Simulation summary

ωB97M-V/C-PCM//B3LYP-D4 run on the aqueous cleavage of the Si-N bond of Si(OPO(OH)2)(OH)2-NHSiH3 (a cluster model of nitride in phosphoric acid) by H2F3⁻, 3 further explicit waters, etchant at 1 mol/L, associative path (remark: this method missed its lab check; the change with temperature is unreliable; ωB97M-V's Si-N barriers are far below those from measured etch rates) finished: log10 of the Eyring rate constant per bond (s⁻¹) at 80 °C and 1 M etchant = 9.2
PBE0-D3(BJ)/SMD//B3LYP-D4 run on aqueous cleavage of the Ge-O bond of GeH(GeH3)2-OH (a cluster model of germanium) by acid hydrolysis with H3O⁺, 3 extra explicit H2O, [etchant] = 1 M, associative pathway (remark: this method missed its lab check; the change with temperature is unreliable; rough, as its top isn't a saddle) finished: log10 of the Eyring rate constant per bond (s⁻¹) at 80 °C and 1 M etchant = 7.5, log10 of the Eyring rate constant per bond (s⁻¹) at 160 °C and 1 M etchant = 6.9
ωB97M-V/C-PCM//B3LYP-D4 run on In-N bond-breaking step in wet etching of InN (modeled by the In(OH)₂(H₂O)-NHIn(OH)₂(H₂O) cluster) by liquid water, hydrolysis in pure water, 3 additional explicit water molecules (remark: this method missed its lab check; the change with temperature is unreliable; the metal has fewer neighbors than in many solids, so may react far more easily than its film; the metal may hold too few waters; ωB97M-V's barriers on metals are below measured ones; forms with a further bridge, which can be much lower, were left out) finished: log10(k_Eyring/s⁻¹) per bond at 80 °C in pure water = 4.5, log10(k_Eyring/s⁻¹) per bond at 160 °C in pure water = 5.9
LC-ωPBE-D3(BJ)/SMD//B3LYP-D4 run on splitting of the W–N bond of WO₂(OH)-NHWO₂OH (a molecular model of the oxidised surface of tungsten nitride) on reaction with HF in water, 3 additional explicit water molecules, 1 M etchant, pathway in which the metal first binds the incoming group (remark: this method missed its lab check; the change with temperature is unreliable; the metal has fewer neighbors than in many solids, so may react far more easily than its film; the metal may hold too few waters; ωB97M-V's barriers on metals are below measured ones; forms with a further bridge, which can be much lower, were left out) finished: log10 of the Eyring rate constant per bond (s⁻¹) at 80 °C and 1 M etchant = 11.3
ωB97M-V/C-PCM//B3LYP-D4 run on Si–O bond cleavage in SiF₃-OSiH₃ (a cluster model of SiO₂) by OH⁻ in aqueous solution, 6 extra explicit H2O, [etchant] = 1 M, associative pathway (remark: this method missed its lab check; the change with temperature is unreliable) finished: log10 of the Eyring rate constant per bond (s⁻¹) at 80 °C and 1 M etchant = 4.4
r2SCAN-D4/SMD//B3LYP-D4 run on the aqueous cleavage of the As-O bond of As(OH)2-OAs(OH)2 (a cluster model of the native oxide of a III-V compound of As) by OH⁻, 3 further explicit waters, etchant at 1 mol/L, associative path (remark: this method missed its lab check; the change with temperature is unreliable) finished: log10 of the Eyring rate constant per bond (s⁻¹) at 80 °C and 1 M etchant = 5.9
ωB97M-V/C-PCM//B3LYP-D4 run on wet-etch step in which aqueous OH⁻ and N(CH₃)₄⁺ together break the Si-Ge bond of the SiGe model SiH(OH)₂-GeH₃, 3 additional explicit water molecules, 1 M preassociated etchant, associative pathway (remark: this method missed its lab check; the change with temperature is unreliable; ωB97M-V's barriers for Ge and SiGe are far above those from measured etch rates) finished: log10 of the pseudo-first-order Eyring rate constant per bond in s⁻¹ at 80 °C and 1 mol/L preassociated etchant = 7.3
PBE0-D3(BJ)/SMD//B3LYP-D4 run on acetic acid-induced Ga–As scission in Ga(OH)₂(H₂O)-AsH₂ (a cluster mimicking GaAs) in aqueous medium, 3 additional explicit water molecules, 1 M etchant, pathway in which the metal first binds the incoming group (remark: this method missed its lab check; the change with temperature is unreliable; the metal has fewer neighbors than in many solids, so may react far more easily than its film; the metal may hold too few waters; ωB97M-V's barriers on metals are below measured ones) finished: log10 of the Eyring rate constant per bond (s⁻¹) at 80 °C and 1 M etchant = 3.2